* 2H-MoTe2 (P63/mmc) with Sb on 1% of the Te sites (2.6×10²⁰ cm⁻³), bulk layered crystal, periodic array of neutral dopants, at the undoped r2SCAN+rVV10 lattice, no spin-orbit coupling: LAK on r2SCAN+rVV10 geometries (remark: the same calculation in HSE06 missed its lab check) optical effective mass of the undoped host at the same hole concentration in the rigid-band approximation 1.13 m₀, unscreened plasma energy of the undoped host in the rigid-band approximation at the same hole concentration 0.562 eV
* P-4m2 phase of Si<sub>3</sub>Ge with antimony substituted for 1.04% of its silicon atoms (3.8×10²⁰ dopants per cm³), ordered-alloy crystal, periodically repeated neutral dopant, C2v site next to 2 Si and 2 Ge, fixed undoped r2SCAN cell, no spin–orbit coupling: TASK on r2SCAN geometries (remark: the same calculation in HSE06 missed its lab check; another form is close in energy, and other methods may prefer it) optical effective mass of the undoped host in the rigid-band approximation at the same electron concentration 0.433 m₀, bare plasma energy for the same number of electrons in the rigid bands of the undoped host 1.10 eV
* F-43m phase of SiGe with V-for-Si substitution at 6.25% of the Si positions (doping level 1.5×10²¹ cm⁻³), neutral dopants arranged periodically in an ordered alloy, fixed undoped r2SCAN cell, without spin-orbit interaction: r2SCAN (remark: the same calculation in HSE06 missed its lab check) optical effective mass of the undoped host at the same hole concentration in the rigid-band approximation 0.347 m₀, unscreened plasma energy of the undoped host in the rigid-band approximation at the same hole concentration 2.41 eV
* crystalline BAs (F-43m) containing 6.25 Be_B impurities per hundred B sites (2.3×10²¹ cm⁻³), regularly spaced neutral dopants, constrained to the pristine r2SCAN cell, no SO coupling: TASK on r2SCAN geometries (remark: the same calculation in HSE06 missed its lab check) optical effective mass of the undoped host at the same hole concentration in the rigid-band approximation 0.342 m₀, unscreened plasma energy of the undoped host in the rigid-band approximation at the same hole concentration 3.03 eV
* La-doped cubic SrTiO<sub>3</sub> (Pm-3m) with 12.5% of the Sr sites substituted (2.1×10²¹ cm⁻³), regularly spaced neutral dopants, constrained to the pristine r2SCAN cell, no SO coupling: HSE06 on r2SCAN geometries (remark: this method missed its lab check; forms that distort the whole host were lower) optical effective mass of the undoped host in the rigid-band approximation at the same electron concentration 0.729 m₀, bare plasma energy for the same number of electrons in the rigid bands of the undoped host 1.99 eV
* GaAlAs2 (P-4m2) with Zn on 3.12% of the Al sites (3.4×10²⁰ cm⁻³), ordered alloy, periodic array of neutral dopants, at the undoped r2SCAN lattice, no spin-orbit coupling: TASK on r2SCAN geometries (remark: the same calculation in HSE06 missed its lab check) optical effective mass of the undoped host at the same hole concentration in the rigid-band approximation 0.464 m₀, unscreened plasma energy of the undoped host in the rigid-band approximation at the same hole concentration 1.01 eV
* α-Ga2O3 (R-3c) with H on 2.08% of the O sites (1.3×10²¹ cm⁻³), periodic array of neutral dopants, at the undoped r2SCAN lattice, no spin-orbit coupling: LAK on r2SCAN geometries (remark: the same calculation in HSE06 missed its lab check) optical effective mass of the undoped host in the rigid-band approximation at the same electron concentration 0.438 m₀, bare plasma energy for the same number of electrons in the rigid bands of the undoped host 2.02 eV
* crystalline BAs (F-43m) containing 6.25 Ge_B impurities per hundred B sites (2.3×10²¹ cm⁻³), regularly spaced neutral dopants, constrained to the pristine r2SCAN cell, no SO coupling: HSE06 on r2SCAN geometries (remark: this method missed its lab check) optical effective mass of the undoped host in the rigid-band approximation at the same electron concentration 0.392 m₀, bare plasma energy for the same number of electrons in the rigid bands of the undoped host 2.83 eV